Computed values

Ba₂CrSbO₆ (C2/m), lattice parameters set to Sr₂CrSbO₆ values; PBEsol; maximum local spin moment: 2.414 Bohr magnetons
PdPtGe₂S₄Se₂ (Cm); optB88-vdW (remark: doubtful); me*: 0.44 m_0
TiTa₄ (R3̄m), (0001)-plane biaxial strain: -3.6%, cell clamped out of plane; PBEsol; density of electronic states g(E) within roughly 0.2 eV on either side of the Fermi level: 1.482 states/eV per atom; elastic strain energy: 65.31 meV/atom; direction-averaged in-plane stress σip (positive for tension): -17.77 GPa
Ca6MgCd3Al2 (I4mm); HSE06; density of electronic states g(E) within roughly 0.4 eV on either side of the Fermi level: 0.496 states/eV per atom